Computed values

Crystal, Symmetry, System, Method, Calculated E_g^dir [eV]
monoclinic ordered Cd0.5Hg0.5Te, "P21/c, No. 14", "nanosheet, 3-layer", HSE12, 1.668